Crystal	Symmetry	System	Method	Remark	Result
Si(100)-(2×1):H with one H bonded to each Si of every dimer	-	band of the C-C stretch of CH bonded to two C and Ru (mixed with the bend of CH bonded to two C and Ru; the higher in wavenumber of 2 such; 2 modes per cell) at the reacting site after the step Si-H* + RuCp2 → Si-Ru(C5H5)* + CpH, computational cell 1.2 nm² in area	PBEsol	the product may have lower forms	average length of the stretching bonds 1.436 Å
Al6Re	No. 63	(O_{i}–Vac_{Al}) defect complex, Al vacancy at Wyckoff 8e	RPBE	not checked against measurements; probably only metastable against splitting into two defects	relative formation energy of O (most stable site = 0) under extreme Al-rich conditions, at which a native defect forms at no energy cost 2.22 eV; relative formation energy of O (most stable site = 0) under extreme Re-rich conditions, at which a native defect forms at no energy cost 1.80 eV; ΔEf relative to the most stable O site (midpoint chemical potentials) 2.01 eV
β-Si3N4(0001) surface with 6.0 OH groups and 6.0 NH groups per nm²	-	etch step (*N)2(*NH)Si(OH) + H2O(g) + H2O(g) → (*N)(*NH)Si(OH)2 + *NH + H2O(g) (H2O breaking the Si-N back bond (to *N), with a second H2O as the proton's relay), simulation box with 1.50 nm² in-plane area	r²SCAN+rVV10	one edge is a state of the slab's back; the surface is metastable, as it has a lower form	pre-reaction highest occupied energy level of the slab with respect to vacuum -6.62 eV; position of the slab's lowest empty level prior to reaction, with the vacuum level set to zero -1.99 eV; highest occupied eigenvalue of the reacted slab, referenced to the vacuum level, with no gas-phase products present -6.28 eV; vacuum-aligned lowest unoccupied level of the product slab, free of gaseous products -1.63 eV
Si diffusion along the Σ13 (31-40)[0001] symmetric tilt grain boundary in hcp Ru	-	-	r2SCAN	this method missed its lab check	Si–V pair migration energy along [0001] (Ru sites) 1.57 eV; Si–V pair migration energy along [5-720] (Ru sites) 2.57 eV; Si interstitial(cy) migration barrier along [0001] 1.61 eV; Si interstitial(cy) migration barrier along [5-720] 2.12 eV
amorphous-phase InGaZnO4	-	reaction Zn-O + H2 → Zn-H + H-O of one molecule with one Zn-O bond, at one 1.99 Å bond picked for a low product, with the attacked Zn bonded to 4 O, and the leaving O to 1 Ga, 1 Zn and 1 In at angles of 100° and 116° to the bond	r²SCAN on r²SCAN+rVV10 geometries	the same calculation in r2SCAN+rVV10 missed its lab check on reaction energies; a learned potential made the glass; other bonds change too; the search is unsure in glasses with a metal; reducing the cations instead may be far more favourable; includes a lasting rearrangement of the glass	reaction energy relative to the gas-phase molecule and the pristine glass (negative = exothermic) -0.20 eV
α-cristobalite SiO2(101) with 4.9 single silanols per nm²	-	reaction O-H* + VOCl3 → O-VCl3(OH)* (addition across a double bond), 1.63 nm² cell	transition-state theory on RPBE//r²SCAN+rVV10	not checked against measurements; a lower path may exist	lg(r/s⁻¹) per free surface site, gas → TS, 1 Torr, 100 °C -21.1; lg(r/s⁻¹) per free surface site, gas → TS, 1 Torr, 200 °C -16.7; lg(r/s⁻¹) per free surface site, gas → TS, 1 Torr, 300 °C -13.8; lg(r/s⁻¹) per free surface site, gas → TS, 1 Torr, 400 °C -11.7
wurtzite GaN	P63mc	Ag on Ga's site, charge +1, spin 3/2, about C3v symmetry, nucleus: Ag with 4 N at 2.14 Å, part of the defect and with the most spin	HSE06	-	Voronoi spin population of the atom 0.540 electrons; atomic s spin population ρs (PAW sphere) -0.024 electrons; atomic p spin population ρp (PAW sphere) 0.045 electrons; d-orbital spin population in the atom's PAW sphere 0.458 electrons; Nf↑ − Nf↓ in the atom's PAW sphere 0.003 electrons
hydroxylated monoclinic ZrO2(-111) carrying 2.3 on-top (terminal) OH, 2.3 bridging OH and 2.3 H2O per square nanometre	-	etch step *Zr + *OH + HF(g) + HF(g) → *Zr-F + HF(g) + H2O(g) (HF turning OH into H2O, with a second HF as the proton's relay), simulation box with 1.33 nm² in-plane area	r²SCAN+rVV10	-	change in perpendicular dipole moment per cell from the starting surface to the end of the step (positive towards the vacuum, any evolved gas removed) -0.09 e Å
monoclinic HfO2	No. 14	(Al_{Hf}–Sn_{Hf}) defect complex, charge 0, spin 1/2, about C1 symmetry, nucleus: O with 3 Hf at 2.03 to 2.16 Å, 2.92 Å from the atom with the most spin	HSE06	a lower, rearranged state exists	¹⁷O A_iso -4.54 MHz; ¹⁷O anisotropic HFCC A_aniso (A∥ = A_iso + 2A_aniso) -4.57 MHz; quadrupolar coupling constant χ of oxygen-17 -1.04 MHz; quadrupolar asymmetry parameter ηQ 0.75; Voronoi spin population of the atom 0.025 electrons; atomic s spin population ρs (PAW sphere) 0.001 electrons
amorphous Ga-Zn mixed oxide with a molar Ga-to-Zn ratio of 1:5	-	Ga atom (bonded to 4 O at 1.82 to 1.88 Å) (the higher in coupling of 2 such), non-defective cell, melt-quench realization 7	r²SCAN with semicore states	such values missed their lab check; a learned potential made the glass	⁷¹Ga quadrupolar coupling constant C_Q 14.6 MHz
the aqueous cleavage of the In-O bond of In(OH)2(H2O)-OGa(OH)2(H2O) (a cluster model of an oxide of In, Ga, Zn or Sn, such as IGZO or ITO) by HF with H3O⁺	-	3 further explicit waters, etchant at 1 mol/L, its parts already together, a path on which the metal first binds the new group	LC-ωPBE-D3(BJ)/SMD//B3LYP-D4	this method missed its lab check; includes the metal's uptake of water; the metal may hold too few waters; forms with a further bridge, which can be much lower, were left out	ΔG‡(TS2) with respect to the separated reactants for In–O bond scission at 25 °C -71.2 kJ mol⁻¹
clean AlN(10-10)	-	Hf atom (bonded to 3 N and H, and to 2 N of the surface) of adsorbed HfCp(NMe2)3 (with a ligand detached from its metal), adsorbate coverage of 0.59 per nm²	r²SCAN on r²SCAN+rVV10 geometries	partly dissociated, with a bond stretched by over 18%; at best metastable, as a reacted form is lower	atoms-in-molecules (AIM) charge on Hf in the ground state 2.35 e; atoms-in-molecules (AIM) charge on Hf with the core vacancy present and its charge counted 2.29 e; number of electrons gained by the adsorbate on core-hole formation from Bader analysis, which overestimates the charge transfer 0.46
rock-salt MgO:B,Li with 1 B_Mg and 1 Li_Mg in 16 formula units	-	most stable of the configurations tested, unstressed, monoclinic Cm	PBEsol	not checked against measurements	theoretical bandgap 4.2 eV
HfZrO4	No. 7	(Ga_{Hf}–Sc_{Hf}) defect complex, polar orthorhombic phase, Hf and Zr in alternate (001) planes, charge -1, spin 1/2, about C1 symmetry, nucleus: Zr with 7 O at 2.02 to 2.34 Å, 2.34 Å from the atom with the most spin	DD-PBE0 on HSE06 geometries	this charge is never the stable one; the isotropic part is numerically unsure by about 3 MHz; the isotropic part lacks core polarization	isotropic component of the ⁹¹Zr hyperfine tensor 5.57 MHz
Al(C2H5)2Cl(ads) on Al3Sc(111) with Al/Sc termination	-	-	detailed balance with unit sticking on r²SCAN+rVV10//rev-vdW-DF2	the same calculation in rev-vdW-DF2 missed its lab check on binding energies	common logarithm of the desorption rate coefficient k_des in s⁻¹ at 200 °C -0.7; common logarithm of the desorption rate coefficient k_des in s⁻¹ at 300 °C 2.4
Si dangling bond bonded to two O atoms and one Si atom near the interface between SiO2 and Si(001) in model 2	-	0.9 Å into the amorphous SiO2 from interface 1, total charge 0, reaction: Si-F + H2O → Si-OH + HF	HISS + transition-state theory with a kT/h prefactor	one path at one site in one model; the products have a lower arrangement; not checked against measurements	decadic logarithm of the ZPVE-corrected rate constant of the reverse reaction in s⁻¹ at 125 °C -0.4; decadic logarithm of the ZPVE-corrected rate constant of the reverse reaction in s⁻¹ at 400 °C 5.3